DFT results

## θ-Al2O3 (space group C2/m), N on O's site next to a vacancy of Al, charge 0, spin 1, on the Al site with 4 O at a mean 1.77 Å and the O site with 3 Al at a mean 1.83 Å, about Cs symmetry, nucleus: O with 4 Al at 1.79 to 2.02 Å, 3.2 Å from the atom with the most spin
DD-PBE0 on HSE06 geometries results
isotropic ¹⁷O HFCC: -5.71 MHz
¹⁷O dipolar hyperfine coupling T (A∥ = a_iso + 2T): -1.04 MHz
¹⁷O quadrupole coupling constant: 0.81 MHz
net unpaired spin inside the atomic Voronoi polyhedron: 0.011 electrons

## monoclinic HfO2 (space group P21/c), Ba on Hf's site next to N on O's site, charge +2, spin 1/2, on the O site with 3 Hf at a mean 2.08 Å, about C1 symmetry, nucleus: O with 1 N at 1.36 Å, 2 Hf at 2.15 to 2.27 Å and 1 Ba at 2.54 Å, 1.36 Å from the atom with the most spin
DD-PBE0 on HSE06 geometries results
isotropic ¹⁷O HFCC: -13.7 MHz
¹⁷O dipolar hyperfine coupling T (A∥ = a_iso + 2T): -25.8 MHz
¹⁷O quadrupole coupling constant: -11.3 MHz
net unpaired spin inside the atomic Voronoi polyhedron: 0.139 electrons